Computed values

formula & symmetry & method & remark & formation energy per atom [eV per atom] \\
\hline
TiTaAlN & No. 187 & PBEsol & - & -1.0 \\
ScRhPdCu & No. 47 & PBEsol & - & -0.6 \\
ScSbGa2O6 & No. 27 & WC & doubtful: it includes the strain energy of another functional's geometry & -2.1 \\
SrMgZnN2 & No. 107 & PBEsol & - & -0.4 \\
Sc2LaSi6 & No. 191 & PET-OMat-S (machine-learned potential) & - & -0.4 \\
InGaAl3Sb5 & Imm2 & TM & - & 0.0 \\
NbTaB2 & No. 26 & LDA & - & -0.8 \\
WMoRu3Rh3 & No. 38 & LDA & doubtful: it includes the strain energy of another functional's geometry & -0.2 \\
Au3Ge & No. 221 & rSCAN & doubtful: it includes the strain energy of another functional's geometry & 0.2 \\
EuSc2O4I & P4/mmm & MACE-MPA-0 (machine-learned potential) & - & -3.0 \\
MoSiB4 & No. 191 & RPA@r²SCAN & - & 0.2 \\
BaS3 & Cmcm & r²SCAN & - & -1.3 \\
MgHfAu2Si2 & No. 187 & PBEsol & - & -0.5 \\
Ca2RuPt3 & R-3m & r²SCAN & - & -0.7 \\
MnAg2AuS4 & No. 121 & TM & - & 0.0 \\
InB4NP4 & R3m & LDA & - & -0.4 \\